hybrid DFT (HSE06) predicts that orthorhombic TlHBr (Immm, orthorhombic) has a calculated smallest valence-to-conduction band gap at the same k-point of 3.457 eV and a hole effective mass mh* harmonically averaged over directions of 0.530 m₀.

DFT-PBEsol predicts that cubic PdCo₃C (Pm3̄m, cubic) (remark: without LO-TO splitting) has a top zone-centre optical mode of 573 cm-1.

vdW-DF-C09 gives orthorhombic CuAgO₂ (Pmmm, orthorhombic) a ΔHf of -0.5 eV/atom.

PET-MAD-S 1.6 (machine-learned potential) gives tetragonal Pt₄Cu (I4/m, tetragonal) (+0.8% (001) biaxial strain) a strain-induced change in total energy of 1.025 meV per atom and a mean in-plane stress σ∥ (positive = tensile) of 1.369 GPa.

PET-MAD-S 1.6+D3(BJ) (machine-learned potential) predicts that trigonal Zn₆SeO₅ (P31m, trigonal) has an average volume per atom of 13 A^3/atom.

HSE12s gives monoclinic CdCu₂SiS₄ (Pc, monoclinic) (lattice parameters set to Cu₂ZnSiS₄ values) a calculated energy band gap of 3.1 eV. Experiment gives unstrained CdCu2SiS4 (orthorhombic, Pmn21) a band gap of 2.45 eV.

hybrid DFT (HSE06) predicts that orthorhombic PtNi₈La₂Si (Immm, orthorhombic) has an average volume per atom of 14 A^3/atom.

PET-OMAD-S (machine-learned potential) predicts that zinc-blende MgSe (F4̄3m, cubic) has an average volume per atom of 26 A^3/atom.